Computed values

r2SCAN+rVV10 run on PdAs2F8 [#12] finished: elastic constant (C11) = 41.2 GPa, elastic constant (C12) = 25.4 GPa, elastic constant (C13) = 7.4 GPa, elastic constant (C22) = 136 GPa, elastic constant (C23) = 3.5 GPa, elastic constant (C33) = 24.2 GPa
r2SCAN+rVV10 shifted to the HSE06 gap run on Na5NpTe4 [Immm] finished: refractive index at 589 nm (along a) = 2.55, refractive index at 589 nm (along b) = 2.32, refractive index at 589 nm (along c) = 2.36
r²SCAN run on AgZn7Al4 [#164] finished: bulk modulus = 90 GPa
r²SCAN run on Ba3Ge6O9N4 [#143] finished: electrons per atom (filled shells, O 2p) = 5.1, band centre from the valence band top (filled shells, O 2p) = -2.00 eV, electrons per atom (filled shells, N 2p) = 4.4, band centre from the valence band top (filled shells, N 2p) = -2.82 eV